OH-bearing amorphous SiO2 in reconstructed form, with HF added at 4.1 per nm², recoil ejection of SiF2(OH) from the surface, one run with SiF2(OH) recoiling as a unit at an initial 15.33 eV along the outward normal, bound to the surface by 1 Si–O bond, its Si starting 2.76 Å below the uppermost atom, 1.45 nm² supercell at 0 K by r2SCAN molecular dynamics (remark: a learned potential made the glass) => height gain of the SiF2(OH) after 8.8 fs 0.510 Å, height gain of the SiF2(OH) after 19.3 fs 1.06 Å, height gain of the SiF2(OH) after 29.8 fs 1.53 Å, height gain of the SiF2(OH) after 43.3 fs 2.03 Å, height gain of the SiF2(OH) after 59.8 fs 2.51 Å, height gain of the SiF2(OH) after 85.3 fs 3.01 Å